DFT results

We ran r2SCAN on Li(Hf) in delta-HfN (6.25% Li-doped) and found that its a is 4.498 Å, its ⟨d⟩ from the doped site to its 6 NNs is 2.256 Å and its per-atom volume change ΔV/V0 is -0.904 %.

We ran r2SCAN on Mg substituting for Si (site 3 of 3) in 6H-SiC in P63mc (1 in 24) and found that its a is 3.091 Å, its length of lattice vector c is 15.21 Å, its ⟨d⟩ from the doped site to its 4 NNs is 2.102 Å and its per-atom volume change ΔV/V0 is 1.444 %.